We ran r2SCAN+rVV10 on hole self-trapping in ordered Mg<sub>0.5</sub>Cd<sub>0.5</sub>Se (space group P3m1, No. 156) (remark: no self-trapped carrier was found) and found that its trapping energy E<sub>trap</sub> is 0.00 eV.